First-principles data

SiC (polytype 3C, space group F-43m, dopant Pb, Si-site dopant occupancy 6.25%, concentration 3.0×10²¹ cm⁻³), periodic array of neutral dopants, at the undoped r2SCAN lattice, no spin-orbit coupling
functional: DFT-r2SCAN
remark: not checked against measurements
mean energy of the Pb s level in the conduction band (above the valence band edge): 4.53 eV
bottom of the Pb s level in the conduction band (above the valence band edge): 3.95 eV
top of the Pb s level in the conduction band (above the valence band edge): 4.92 eV
filling of the Pb s level in the conduction band: 0.0 %
share on Pb of the Pb s level in the conduction band: 32 %